DFT results

| compound | symmetry | system | functional | remark | result |
|---|---|---|---|---|---|
| La4PSe3 | #139 | - | r²SCAN | - | mean atomic volume 28.3 Å^3/atom |
| TiIr2 | #62 | - | HSE | - | calculated bandgap 0.00 eV |
| Ti3NbMn4 | #47 | - | TM | doubtful: it includes the strain energy of another functional's geometry | formation energy from the elements -0.23 eV atom⁻¹ |
| TaNbO5 | #8 | - | DD-RSH-CAM | - | calculated bandgap 5.77 eV |
| BaSr3Zr4O12 | #6 | Sn at the Zr position (Sn_Zr) (site 1 of 2), 1 in 8 | r²SCAN+D3(BJ)-ATM | - | calculated largest gap near EF 4.283 eV; calculated HOMO-LUMO gap 4.283 eV |
| Ta4NbMo3 | #47 | neutral Ta-on-Nb antisite (Ta_Nb), 32-atom cell | r²SCAN | - | avg. 1NN radial relaxation around the defect (+ outward, − inward) 0.007 angstrom; maximum host-atom displacement 0.025 angstrom |
| Ta4Cu3 | #191 | - | HSEsol | - | mean atomic volume 14.9 Å^3/atom |
| Fe4Pd4Ni | I4/mmm | (001) surface, 5.4 Å film | GGA-PBEsol | - | surface energy 2.21 J/m^2 |